Calculated properties

At the r2SCAN level, a Ga atom (neighbours O at 1.81, 1.83 and 1.94 Å; H at 1.58 Å; nearest metal Zn at 3.06 Å; 1.58 Å from the defect) at an O vacancy holding one H (charge -1; as H on metal; the missing O was bonded to 1 In, 1 Ga and 1 Zn; nearest metals Zn at 1.6 Å, Ga at 2.0 Å, In at 2.5 Å, Ga at 3.2 Å and Zn at 3.7 Å) in a-InGaZnO4 at a low density of 4.75 g/cm³ (remark: such values missed their lab check; a learned potential made the glass; metals trap two of the electrons, and in HSE06 such forms are almost never as stable as charge +1) shows a quadrupole interaction constant C_Q of the ⁷¹Ga nucleus of 22.5 MHz and an electric-field-gradient (EFG) asymmetry η of 0.56.
According to r2SCAN, a Ga atom (bonded to 5 O at 1.88 to 2.12 Å) in a-GaZnO (Ga:Zn = 5:1) (no defects, quench #2) (remark: such values missed their lab check; a learned potential made the glass) has a quadrupole interaction constant C_Q of the ⁷¹Ga nucleus of 11.0 MHz and an electric-field-gradient (EFG) asymmetry η of 0.84.